r2SCAN meta-GGA run on stannite HgCu2GeS4 finished: theoretical band-gap energy = 0.3 eV; vs experiment: HgCu2GeS4 (high-temperature orthorhombic, Pmn21): band gap = 1.6 eV
HSE06 hybrid DFT run on K3Ba70B24O72P23 (P-3m1, #164) finished: theoretical band-gap energy = 1.5 eV
HSE06 hybrid DFT run on V7TiMnAg7O8F32 (P1, #1) finished: theoretical band-gap energy = 2.6 eV
HSE06 hybrid DFT run on Ba24Zr3TcO31Cl (P4mm) finished: theoretical band-gap energy = 2.2 eV
HSE06 hybrid DFT run on AgCs (Fm-3m, #225) finished: theoretical band-gap energy = 1.2 eV
HSE06 hybrid DFT run on Ga10Zn6Ge9N26 (P3, #143) finished: theoretical band-gap energy = 3.0 eV
DD-r2SCANH with spin-orbit coupling run on CdMg2O3 (P-3m1, #164) finished: theoretical band-gap energy = 5.0 eV
evGW0 run on In4SeS3 (Pmn2_1, #31) finished: theoretical band-gap energy = 2.1 eV
r2SCAN meta-GGA run on KNaLa2V2O8 (P21/m) finished: theoretical band-gap energy = 0.7 eV
HSE06 hybrid DFT run on Be2GaSi2N5 (Cc) finished: theoretical band-gap energy = 6.3 eV
r2SCAN meta-GGA run on tetragonal SFMO (I4/m, #87) finished: theoretical band-gap energy = 0.0 eV; vs experiment: band gap = 0 eV (tetragonal double perovskite, metallic, no gap)
HSE06 hybrid DFT run on MgCu2GeO4 (Pc, #7) finished: theoretical band-gap energy = 1.5 eV